Crystal	Space group	Case	Method	Remark	Result
MnFe2PtNi2	Pmmm	neutral Ni on the Mn site, 36-atom cell	r2SCAN meta-GGA	doubtful	density of states within about 0.4 eV of the Fermi level 0.618 states/eV per atom; spin polarisation near the Fermi level 0.94 %; net spin moment of the cell 5.434 μB; largest spin moment on one atom 3.817 μB
AgInHfS3	Cmcm	(010) surface, 15.0 Å film	HSE06 hybrid DFT	-	computed band gap 0.8 eV
Mg6ZnIn2	P-62m	-	TM	-	density of states within about 0.4 eV of the Fermi level 0.401 states/eV per atom
Ag3PSe4	Pmn21	Bi substituting for Ag (site 2 of 2), 1 in 12	HSE06 hybrid DFT	-	computed widest gap near the Fermi level 1.435 eV; computed gap between filled and empty levels 1.435 eV